| Crystal | Symmetry | System | Method | Remark | Defect formation energy [eV] |
|---|---|---|---|---|---|
| Al2Cs2P2S | C2/m | neutral P antisite on the S site, vs. pure elements, 35 atoms/cell | DFT (PBEsol) | - | 2.69 |
| Zn4YMg8 | C2/m | neutral Y monovacancy, vs. pure elements, 52 atoms/cell | r2SCAN meta-GGA | - | 2.31 |
| Ca2RhNi3Sb4 | P-4m2 | neutral Sb vacancy (site 3 of 3), 30-atom cell, from the pure elements | HSE06 hybrid DFT | doubtful: it includes the strain energy of another functional's geometry | 3.30 |
| ordered InP0.875As0.125 | Pmmm | neutral P monovacancy (site 3 of 4), vs. pure elements, 32 atoms/cell | HSE06 hybrid DFT | doubtful: it includes the strain energy of another functional's geometry | -0.36 |
| SnCu2Br6 | - | neutral Br monovacancy in a sheet, vs. pure elements, 36 atoms/cell | DFT (PBEsol) | - | 1.41 |
| AgSO4 | P-1 | neutral O self-interstitial, vs. pure elements, 36 atoms/cell | HSE06 hybrid DFT | doubtful: it includes the strain energy of another functional's geometry | 1.65 |
| PtMgTe | F-43m | neutral Mg antisite on the Pt site, vs. pure elements, 24 atoms/cell | PET-OMAD-S (machine-learned potential) | - | 1.60 |
| Hf2Nb2CN2 | Imm2 | neutral Nb vacancy (5-fold site), 35-atom cell, from the pure elements | DFT (PBEsol) | - | 4.16 |
| Al5NiCoRu3 | P4mm | neutral N in an interstitial position, vs. pure elements, 40 atoms/cell | r2SCAN meta-GGA | - | 1.00 |
| CdPb3Se3Te | R3m | neutral Pb antisite on the Te site, vs. pure elements, 32 atoms/cell | DFT (PBEsol) | - | 2.26 |
| Al3Ga8 | C2/m | neutral Ga monovacancy (site 2 of 4), 44-atom supercell, Ga-rich conditions | DFT (PBEsol) | doubtful | 0.16 |
| ZnMg5O6 | P-3m1 | neutral Mg monovacancy (site 2 of 3), vs. pure elements, 48 atoms/cell | DFT (PBEsol) | - | 8.46 |